Computed values

- thermal ALD cycle RuCl4 → Al(N(CH3)2)3 → H2 for RuAl on the Al-terminated (100) face of RuAl, doses: 10 Pa for 2 s then 100 Pa for 10 s then 100 Pa for 10 s, with 5 s purges: a mean-field microkinetic model on optB88-vdW//rev-vdW-DF2 (worse than guessing on published processes) (remark: this model missed its lab check; growth from the precursor alone may be false; no growth of RuAl, with solid C favoured; that may be false, as this functional puts deposition too far uphill; not yet steady) net areal density of Al atoms added per cycle at 200 °C 0.00 atoms/nm², net areal density of Ru atoms added per cycle at 200 °C 0.045 atoms/nm²
- clean Si(001)-2×1, reaction SiH2Cl2(g) → SiHCl2* + H* (dissociative adsorption) at facing atoms of two dimer rows (bare Si and bare Si), 2.36 nm² cell: RPBE//r2SCAN+rVV10 (remark: not checked against measurements) adsorption energy prior to reaction, negative for binding 0.42 eV
- gaseous MeNH2, name: methylamine: binary-encounter-Bethe (BEB) theory on Hartree-Fock orbitals with an ωB97M-V threshold (remark: not checked against measurements) k_ion (Maxwellian electrons, k_BT = 2 eV) 1.4e-16 m³/s, k_ion (Maxwellian electrons, k_BT = 3 eV) 1e-15 m³/s, k_ion (Maxwellian electrons, k_BT = 5 eV) 6.8e-15 m³/s, k_ion (Maxwellian electrons, k_BT = 10 eV) 3.7e-14 m³/s
- 4H-silicon carbide [P63mc, no. 186], interstitial nitrogen (N_i), 4H polytype, charge -1, atom: N with 1 C at 1.43 Å and 2 Si at 1.63 to 1.91 Å, part of the defect: r2SCAN ΔSCF (remark: such values missed their lab check) N 1s core-level shift with respect to N_C in the +1 charge state -3.12 eV, initial-state N 1s binding-energy shift with respect to the N_C defect with charge +1 -3.26 eV, final-state component of the N 1s CLS (vs. N_C with q = +1) 0.14 eV